Simulation summary

Formula, Space group, Case, Theory, Remark, Result
Ge₃N₈Si₂Sn, Pm, "neutral vacancy on the N sublattice (VN) (site 8 of 8), 28 atoms per supercell, pure elements as reference", MACE-MPA-0 (machine-learned potential), -, formation energy 2.06 eV
BrMoP, -, 2D sheet, DFT-LDA, doubtful, IP 3.71 eV
Al₂AsInP₂(112̄0) surface, P3m1, film thickness 4.0 Å, DFT (PBE), -, IP 5.89 eV
Ga₂PSb, Pmn2₁, -, MACE-MPA-0+D3(BJ) (machine-learned potential), -, volume per atom 24.3 Å³ per atom
CuPt-ordered GaInP₂(112̄0) surface, R3m, film thickness 8.1 Å, HSE06@PBE, -, electron affinity 3.66 eV
Al₃Ga₂N₆Sc(010) surface, C2/m, film thickness 13.4 Å, DFT (PBE), -, surface energy γ 2.56 J/m^2
As₂Ga₂InSb(112̄0) surface, P3m1, film thickness 8.5 Å, r²SCAN+D3(BJ), -, IP 4.99 eV
W4S7Se, Cm, "neutral W vacancy (site 4 of 4), 24-atom cell", HSE06@PBE, -, theoretical gap between the highest occupied and lowest unoccupied levels 0.137 eV
HfO₈Zr₃, Amm2, "Y-on-Zr substitution (YZr) (site 1 of 2), sublattice concentration 1/6", AM05, doubtful: it includes the strain energy of another functional's geometry, ΔE_sub 2.11 eV
C₅Hf₄Zr(100) surface, C2/m, film thickness 4.7 Å, r2SCAN meta-GGA, -, electronic density of states near the Fermi level (within about 0.2 eV) 0.798 states/eV per atom
MgZn2O3, Pmm2, "neutral O vacancy (site 2 of 4), 24-atom cell, from the pure elements", r2SCAN meta-GGA, -, formation energy 4.63 eV
MoS₃Se₃W₂, Cm, "2D sheet, 1-layer slab", PBE+D3(BJ), -, energy of cleavage 0.55 J/m^2